Crystal  Space group  Case  Functional  Remark  Result
chalcopyrite copper gallium telluride  -  uniaxial strain ε = -0.75% along [001]  HSE06  -  lowest optical phonon at the zone centre (negative if imaginary) 57.27 cm⁻¹
Al3P2As  I-4m2  -  PBEsol  without LO-TO splitting  highest zone-center phonon 437 cm-1
orthorhombic Sb2Se3  Pnma  -2% uniaxial strain along [001]  r2SCAN+D3(BJ)  -  energy relative to the unstrained cell 1.258 meV/atom; uniaxial stress, positive in tension -0.746 GPa
AlB$_2$N$_3$  I$\bar{4}$m2  biaxially strained by +1% in the (001) plane, cell otherwise fixed  r2SCAN  -  energy relative to the unstrained cell 2.965 meV/atom; mean in-plane stress, positive in tension 7.026 GPa
TiYN$_2$  C2/m  -  r2SCAN  -  density of states within about 0.4 eV of the Fermi level 0.334 states/eV per atom
zinc metagermanate (ZnGeO$_3$)  Amm2  uniaxial strain ε = +0.8% along [010]  r2SCAN  -  static dielectric constant 6.5
KCsSb$_2$SSe$_3$  P1  biaxially strained by -2.25% in the (001) plane, cell otherwise fixed  r2SCAN  -  lowest optical phonon at the zone centre (negative if imaginary) 28.80 cm⁻¹; mean electronic relative permittivity 5.322; long-wavelength refractive index (mean over directions) 2.307
ZrPdAgSn  F-43m  -  HSE06  -  density of states within about 0.2 eV of the Fermi level 0.310 states/eV per atom; mean Fermi velocity 7.558 10⁵ m/s; shear modulus (Hill average) 23.86 GPa; Young's modulus (Hill average) 67.54 GPa; elastic constant C11 137.3 GPa; elastic constant C12 131.2 GPa
WAs  P4/nmm  -  sX-LDA  -  calculated band gap 0.00 eV
Nb$_2$Ti  P6$_3$/mmc  -  HSE06  -  calculated band gap 0.00 eV
In4S4TeSe  Imm2  -  r2SCAN  -  mean distance from Se to its 2 nearest neighbours 2.535 Å
CuGaSSe  I212121  -  Hartree-Fock  -  volume 23.3 Å³/atom